Calculated properties

Mg1 O5 Ti1 Zr1 (space group Cmc2₁) / PBEsol / volume 12.3 Å³/atom
Al1 W2 (space group P6₃/mmc) / HSE06 / volume 15.3 Å³/atom